First-principles data

hybrid DFT (HSE06) gives F_O–V_Zn in OZn (charge 0, spin 1/2, about C1 symmetry, nucleus: Zn with 4 O at 1.94 to 2.00 Å, 2.0 Å from the atom with the most spin, the lower in isotropic coupling's size of 2 such) (remark: the isotropic part lacks core polarization) an isotropic hyperfine coupling constant of ⁶⁷Zn of -18.1 MHz and a ⁶⁷Zn dipolar hyperfine coupling T (A∥ = a_iso + 2T) of -1.68 MHz.